Calculated properties

- Ca5ZnPb3 (P63/mcm): hybrid DFT (HSE06) density of states N(E) averaged over approximately EF ± 0.4 eV 0.476 states/eV per atom
- WFr₂OCl₅ (I4mm, No. 107), S-for-O substitution, 1 of 4 replaced: DFT (r2SCAN) density of states N(E) averaged over approximately EF ± 0.4 eV 0.321 states/eV per atom
- ZnRhIrTa (I4̄m2, No. 119), Ga-for-Zn substitution, 12.5% Ga substitution: r2SCAN+SOC density of states N(E) averaged over approximately EF ± 0.4 eV 0.294 states/eV per atom
- AuCo₂Se₄ (I4₁/amd, No. 141): hybrid DFT (HSE06) density of states N(E) averaged over approximately EF ± 0.4 eV 0.292 states/eV per atom
- CrMo₂WN₄ (P6̄m2, No. 187): hybrid DFT (HSE06) density of states N(E) averaged over approximately EF ± 0.4 eV 0.382 states/eV per atom
- InAu₆Cr (P4/mmm, No. 123), neutral Cr-on-In antisite defect, cell size N_atoms = 32: r2SCAN+rVV10 (remark: not the ground state) density of states N(E) averaged over approximately EF ± 0.4 eV 0.359 states/eV per atom, spin polarization near the Fermi level 2.76 %, net magnetic moment of the simulation cell (spin only) 21.62 μ_B, maximum spin magnetic moment on a single atom 4.037 μ_B
- W2Ru5Ir (I4/mmm), neutral Ru vacancy (next to 8 Ru and 4 W), 32-atom cell: DFT-PBEsol density of states N(E) averaged over approximately EF ± 0.4 eV 0.809 states/eV per atom
- InCu₂Rh (I4̄m2, No. 119), neutral In-on-Rh antisite defect, cell size N_atoms = 32: DFT (r2SCAN) density of states N(E) averaged over approximately EF ± 0.4 eV 0.361 states/eV per atom
- Sn₂Al₄Ca₃ (P31m, No. 157), Mg-for-Sn substitution, 1 of 6 replaced: DFT (LDA) density of states N(E) averaged over approximately EF ± 0.4 eV 0.390 states/eV per atom
- Cu₃SbSe₄ (I4̄2m, No. 121), Sc-for-Sb substitution, 1 of 4 replaced: DFT (LDA) density of states N(E) averaged over approximately EF ± 0.4 eV 0.473 states/eV per atom
- Sn₂NiLa₆ (Fm3̄m, No. 225): r2SCAN+rVV10+SOC density of states N(E) averaged over approximately EF ± 0.4 eV 0.996 states/eV per atom
- famatinite Cu₃SbS₄, Pb-for-Cu substitution (site 2 of 2), 1 of 12 replaced: BEEF-vdW density of states N(E) averaged over approximately EF ± 0.4 eV 0.364 states/eV per atom